Within DFT (r2SCAN), the (0001) surface of Fe7Al2 (space group P-3m1) (ending in half a plane of Fe over Al) is found to have an electron work function of 4.14 eV.
A (110) slab of B2 HfRu (outermost layer HfRu, subsurface HfRu) was studied in DFT (r2SCAN), where its electron work function equals 4.36 eV.
Within DFT (r2SCAN), the (101) surface of PdPtAgZn (space group P4mm) (ending in half a plane of Pd over Ag) is found to have an electron work function of 4.67 eV.
Within DFT (r2SCAN), a (0001) slab of TmPtP (space group No. 187) (outermost layer a half layer of Tm, subsurface PtP) is found to have an electron work function of 2.42 eV.
A (101) slab of Cu2TiS4 (space group No. 74) (outermost layer a half layer of S, subsurface Cu) was studied in DFT (r2SCAN), where its electron work function equals 5.80 eV.
A (102) slab of SrCu4SbP2 (space group No. 123) (outermost layer Cu, subsurface P) was studied in DFT (r2SCAN), where its electron work function equals 4.26 eV.
Within DFT (r2SCAN), the (001) surface of Mo5SiB2 (space group I4/mcm) (ending in 2 Mo over MoB2) is found to have an electron work function of 4.03 eV.
A (100) slab of BaTi2As2O (space group No. 123) (outermost layer BaTiO, subsurface TiAs2) was studied in DFT (r2SCAN), where its electron work function equals 2.69 eV.
The (211) surface of La4Ge3 (space group I-43d) (ending in La over La and Ge) was studied in DFT (r2SCAN), where its electron work function equals 2.06 eV.
Within DFT (r2SCAN), a (010) slab of YNiAl2 (space group No. 63) (outermost layer Y, subsurface 2 Al) is found to have an electron work function of 2.66 eV.
Within DFT (r2SCAN), a (10-11) slab of Mg5Pd2 (space group No. 194) (outermost layer a half layer of Mg, subsurface Mg and 2 Pd) is found to have an electron work function of 3.60 eV.
Within DFT (r2SCAN), a (001) slab of HoRh2Ge2 (space group No. 139) (outermost layer Ho, subsurface Ge) is found to have an electron work function of 2.78 eV.